DFT results

Calculations on NiS in P42/mnm with r2SCAN yield an absorption cross section per unit volume of a small sphere in water from 400 to 700 nm of 33 μm²/μm³ and an absorption cross section per unit volume of a small sphere in water from 700 to 1350 nm of 4.6 μm²/μm³.
Calculations on InSb2O4Br in P4/mmm with r2SCAN yield a shortest Sb–O distance of 2.15 angstrom, a shortest In–O distance of 2.30 angstrom and a shortest Sb–Br distance of 3.40 angstrom.
With r²SCAN+rVV10, we obtain for GaSbTe2 in R-3m a Fermi-level density of states g(E_F) in the presence of SOC of 0.04 per eV per atom.
With r2SCAN, we obtain for CaCrNiP2 in I-4m2 a number of electrons in occupied 3d states per Cr atom of 5.2, an occupied Cr 3d band center relative to the Fermi level of -2.79 eV, a number of electrons in occupied 3d states per Ni atom of 8.9, an occupied Ni 3d band center relative to the Fermi level of -2.71 eV, a number of electrons in occupied 3p states per P atom of 4.1 and an occupied P 3p band center relative to the Fermi level of -4.27 eV.
With r2SCAN, we obtain for BaMg2Ga4Al in R-3m an average partial charge on barium by Bader partitioning of 1.20 e, an average partial charge on magnesium by Bader partitioning of 1.44 e, an average partial charge on gallium by Bader partitioning of -1.15 e and an average partial charge on aluminum by Bader partitioning of 0.52 e.
With r2SCAN, we obtain for Ca2Pt3Ga in R-3m a number of electrons in occupied 5d states per Pt atom of 9.2, an occupied Pt 5d band center relative to the Fermi level of -3.41 eV, a number of electrons in occupied 4s states per Ga atom of 1.4, an occupied Ga 4s band center relative to the Fermi level of -7.04 eV, a number of electrons in occupied 4p states per Ga atom of 2.6 and an occupied Ga 4p band center relative to the Fermi level of -3.63 eV.
Calculations on Zn2In2S5 in R3m with r²SCAN+rVV10 yield a Pugh's ratio B/G of 2.60, a v_l of 4.64 km s⁻¹, a transverse elastic wave velocity v_t of 2.34 km s⁻¹, a mean acoustic wave velocity of 2.62 km s⁻¹, a Debye temperature θ_D of 280 K and a theoretical minimum κ_L of 0.66 W/mK.
Calculations on Na6FeF8 in Immm with r²SCAN+U yield an average Bader volume of Na of 8.0 Å^3, an average Bader volume of Fe of 9.3 Å^3 and an average Bader volume of F of 16.7 Å^3.
With r²SCAN+rVV10, we obtain for C14H28MnN2O12S2 in P-1 a shortest H–O distance of 0.98 angstrom, a shortest N–H distance of 1.03 angstrom, a shortest H–C distance of 1.08 angstrom, a shortest C–C bond length of 1.39 angstrom, a shortest O–S distance of 1.47 angstrom and a shortest Mn–O distance of 2.14 angstrom.
With r2SCAN, we obtain for VCuGa in I4mm a shortest Cu–Ga distance of 2.61 angstrom and a shortest V–V bond length of 2.64 angstrom.
With r²SCAN+rVV10, we obtain for BaOs2O8 in C2/m a number of electrons in occupied 5p states per Ba atom of 5.9, an occupied Ba 5p band centre relative to the VBM of -12.59 eV, a number of electrons in occupied 5d states per Os atom of 4.8, an occupied Os 5d band centre relative to the VBM of -7.25 eV, a number of electrons in occupied 2p states per O atom of 4.7 and an occupied O 2p band centre relative to the VBM of -4.79 eV.
Calculations on ZrBe2 in P6/mmm with r2SCAN yield a density of states at the Fermi level of 0.56 per eV per atom.
Calculations on Sr3MgSn3 in C2/m with r2SCAN yield a stiffness coefficient c46 of 1.6 GPa.
With r2SCAN, we obtain for CaCoC2 in Amm2 a maximum spin moment within an atomic sphere of 1.07 μ_B.
Calculations on Mg3Hf2NbN6 in C2/m with r2SCAN yield a real permittivity ε′ at 633 nm of 5.6 and an imaginary part of the dielectric constant at a wavelength of 633 nm of 0.57.
Calculations on PdF2-type CoF2 with r²SCAN+U yield an average Bader volume of Co of 9.2 Å^3 and an average Bader volume of F of 11.5 Å^3.